Simulation summary

According to r2SCAN+rVV10, the (110) surface of HfWO4 [I41md] (9.6 Å film) has an electron affinity of 4.29 eV.
According to r2SCAN, Ni4RhTa [F-43m] has a formation energy of -0.28 eV per atom.